{"formula": "Y2NiIr3", "sg": "R-3m", "xc": "r²SCAN", "partial DOS of Y 4d states at EF per eV and Y atom": 0.39, "partial DOS of Ni 3d states at EF per eV and Ni atom": 0.77, "partial DOS of Ir 5d states at EF per eV and Ir atom": 0.62}
{"formula": "ScNb4Mn5", "sg": "P4/mmm", "xc": "r²SCAN", "partial DOS of Sc 3d states at EF per eV and Sc atom": 1.19, "partial DOS of Nb 4d states at EF per eV and Nb atom": 0.45, "partial DOS of Mn 3d states at EF per eV and Mn atom": 0.52}
{"formula": "Ta5Fe3", "sg": "P63/mcm", "xc": "r²SCAN", "partial DOS of Ta 5d states at EF per eV and Ta atom": 0.78, "partial DOS of Fe 3d states at EF per eV and Fe atom": 0.77}
{"formula": "Y3Pt8Zn", "sg": "R3m", "xc": "r²SCAN", "partial DOS of Y 4d states at EF per eV and Y atom": 0.44, "partial DOS of Pt 5d states at EF per eV and Pt atom": 0.34, "partial DOS of Zn 3d states at EF per eV and Zn atom": 0.004}